Relaxed structures from a DFT study of these cases:
- In in place of one Al atom in the top plane of the Al/Ru-terminated RuAl(110) surface
- In in place of one Al atom 2.1 Å below the Al/Ru-terminated RuAl(110) surface
- In in place of one Al atom 4.2 Å below the Al/Ru-terminated RuAl(110) surface

They can include metastable forms, forms that only their symmetry keeps from distorting, and reference structures, such as a clean host or a free molecule. Many lattices were held, and may come from another functional. Learned potentials proposed many of the starting structures, and made any amorphous part.

A slab (35 Al, 1 In and 36 Ru atoms), relaxed in rev-vdW-DF2 with the first 24 atoms held:
72
Lattice="8.9748 0 0 -2.9916 8.4615 0 0 0 24.1" pbc="T T F"
Ru 4.487 0 5.5
Al 1.994 0.705 5.5
Ru -0.499 1.41 5.5
Al 5.983 2.115 5.5
Ru 3.49 2.821 5.5
Al 0.997 3.526 5.5
Ru -1.496 4.231 5.5
Al 4.986 4.936 5.5
Ru 2.493 5.641 5.5
Al 0 6.346 5.5
Ru -2.493 7.051 5.5
Al 3.989 7.756 5.5
Al 0 0 7.615
Ru 6.482 0.705 7.615
Al 3.989 1.41 7.615
Ru 1.496 2.115 7.615
Al -0.997 2.821 7.615
Ru 5.485 3.526 7.615
Al 2.992 4.231 7.615
Ru 0.499 4.936 7.615
Al -1.994 5.641 7.615
Ru 4.487 6.346 7.615
Al 1.994 7.051 7.615
Ru -0.499 7.756 7.615
Al 1.996 0.703 9.71
Ru -0.498 1.411 9.719
Al 5.984 2.112 9.71
Ru 3.49 2.821 9.729
Al 0.997 3.529 9.71
Ru -1.497 4.231 9.719
Al 4.985 4.938 9.71
Ru 2.492 5.643 9.727
Al 0 6.345 9.708
Ru -2.493 7.051 9.72
Al 3.989 7.758 9.708
Ru 1.497 8.46 9.727
Al 0.006 0.001 11.832
Ru 6.486 0.699 11.832
Ru 1.504 2.12 11.82
Al -0.997 2.821 11.829
Ru 5.478 3.521 11.82
Ru 0.496 4.943 11.832
Al 6.976 5.64 11.832
Ru 4.485 6.356 11.829
Ru -0.495 7.748 11.829
Al 3.996 1.392 11.855
Al 2.985 4.25 11.855
Al 1.995 7.052 11.861
Al 1.998 0.706 13.901
Ru -0.494 1.413 13.925
Al 5.983 2.116 13.912
Ru 3.491 2.821 13.926
Al 1 3.527 13.912
Ru 7.476 4.23 13.925
Al 4.985 4.936 13.901
Ru -2.492 7.052 13.933
Ru 2.491 5.654 13.978
Al 0 6.348 13.955
Al 3.991 7.756 13.956
Ru 1.501 8.45 13.978
Ru 6.49 0.781 16.027
Al 3.992 1.459 16.047
Ru 1.479 2.084 16.015
Al -0.996 2.822 16.042
Ru 5.502 3.557 16.016
Al 2.991 4.182 16.047
Ru 0.493 4.863 16.027
Al -1.933 5.658 16.046
Ru 4.552 6.272 16.026
Ru -0.562 7.831 16.026
Al 5.923 8.445 16.046
In 1.996 7.053 16.549

A slab (35 Al, 1 In and 36 Ru atoms), relaxed in rev-vdW-DF2 with the first 24 atoms held:
72
Lattice="8.9748 0 0 -2.9916 8.4615 0 0 0 24.1" pbc="T T F"
Ru 4.487 0 5.5
Al 1.994 0.705 5.5
Ru -0.499 1.41 5.5
Al 5.983 2.115 5.5
Ru 3.49 2.821 5.5
Al 0.997 3.526 5.5
Ru -1.496 4.231 5.5
Al 4.986 4.936 5.5
Ru 2.493 5.641 5.5
Al 0 6.346 5.5
Ru -2.493 7.051 5.5
Al 3.989 7.756 5.5
Al 0 0 7.615
Ru 6.482 0.705 7.615
Al 3.989 1.41 7.615
Ru 1.496 2.115 7.615
Al -0.997 2.821 7.615
Ru 5.485 3.526 7.615
Al 2.992 4.231 7.615
Ru 0.499 4.936 7.615
Al -1.994 5.641 7.615
Ru 4.487 6.346 7.615
Al 1.994 7.051 7.615
Ru -0.499 7.756 7.615
Ru 4.486 0.001 9.725
Al 1.993 0.704 9.713
Ru -0.499 1.412 9.724
Al 5.979 2.124 9.703
Ru 3.486 2.819 9.725
Al 0.997 3.525 9.71
Ru -1.491 4.232 9.726
Al 4.99 4.927 9.703
Ru 2.493 5.639 9.724
Al 0.001 6.348 9.713
Ru -2.492 7.05 9.725
Al 3.989 7.756 9.707
Al 0.008 0.005 11.85
Ru 6.47 0.731 11.799
Al 3.982 1.413 11.848
Ru 1.496 2.12 11.832
Al -0.996 2.825 11.848
Ru 5.485 3.526 11.837
Al 2.991 4.226 11.848
Ru 0.498 4.931 11.832
Al -1.987 5.639 11.848
Ru 4.499 6.32 11.799
Al 1.986 7.046 11.85
Ru -0.499 7.757 11.835
Al 1.979 0.72 13.94
Al 5.978 2.12 13.947
Al 0.997 3.526 13.949
Al 4.99 4.931 13.948
Al 0.014 6.332 13.94
Ru 4.423 0.018 13.97
Ru -0.47 1.464 13.973
Ru 3.492 2.822 13.954
Ru 7.477 4.23 13.954
Ru 2.463 5.587 13.972
Ru -2.429 7.034 13.971
In 3.988 7.756 14.001
Ru -0.499 7.756 16.046
Ru 6.453 0.802 16.144
Al 3.965 1.424 16.086
Ru 1.485 2.103 16.062
Al -0.985 2.856 16.093
Ru 5.484 3.525 16.055
Al 2.979 4.196 16.093
Ru 0.509 4.95 16.062
Al -1.972 5.627 16.086
Ru 4.516 6.249 16.144
Al 2.015 7.067 16.122
Al 5.963 8.446 16.122

A slab (35 Al, 1 In and 36 Ru atoms), relaxed in rev-vdW-DF2 with the first 24 atoms held:
72
Lattice="8.9748 0 0 -2.9916 8.4615 0 0 0 24.1" pbc="T T F"
Ru 4.487 0 5.5
Al 1.994 0.705 5.5
Ru -0.499 1.41 5.5
Al 5.983 2.115 5.5
Ru 3.49 2.821 5.5
Al 0.997 3.526 5.5
Ru -1.496 4.231 5.5
Al 4.986 4.936 5.5
Ru 2.493 5.641 5.5
Al 0 6.346 5.5
Ru -2.493 7.051 5.5
Al 3.989 7.756 5.5
Al 0 0 7.615
Ru 6.482 0.705 7.615
Al 3.989 1.41 7.615
Ru 1.496 2.115 7.615
Al -0.997 2.821 7.615
Ru 5.485 3.526 7.615
Al 2.992 4.231 7.615
Ru 0.499 4.936 7.615
Al -1.994 5.641 7.615
Ru 4.487 6.346 7.615
Al 1.994 7.051 7.615
Ru -0.499 7.756 7.615
Ru 4.487 0 9.731
Al 1.994 0.697 9.717
Ru 8.477 1.406 9.726
Al 5.992 2.11 9.717
Ru 3.503 2.79 9.689
Al 0.988 3.521 9.714
Ru -1.496 4.23 9.73
Al 4.996 4.94 9.714
Ru 2.48 5.671 9.689
Al -0.009 6.352 9.717
Ru -2.494 7.055 9.726
Al 3.99 7.765 9.717
Al 0 0 11.858
Ru 6.484 0.706 11.853
Al 3.995 1.395 11.87
Ru 1.467 2.064 11.855
Al -0.984 2.809 11.858
Ru 5.546 3.506 11.855
In 2.992 4.23 11.87
Ru 0.438 4.955 11.855
Al 6.968 5.652 11.858
Ru 4.517 6.397 11.855
Al 1.989 7.066 11.87
Ru -0.501 7.755 11.853
Ru 4.488 0 13.984
Al 1.995 0.695 13.975
Ru -0.497 1.405 13.972
Al 5.993 2.108 13.973
Ru 3.506 2.784 14.045
Al 0.99 3.521 13.981
Ru -1.495 4.231 13.965
Al 4.995 4.94 13.981
Ru 2.478 5.677 14.045
Al -0.009 6.354 13.973
Ru -2.494 7.056 13.972
Al 3.989 7.766 13.975
Al 0.001 0 16.092
Ru 6.493 0.714 16.079
Al 3.995 1.385 16.13
Ru 1.497 2.11 16.079
Al -0.989 2.827 16.083
Ru 5.49 3.518 16.077
Al 2.992 4.231 16.125
Ru 0.495 4.944 16.078
Al 6.974 5.635 16.084
Ru 4.488 6.351 16.08
Al 1.99 7.077 16.13
Ru -0.508 7.748 16.079
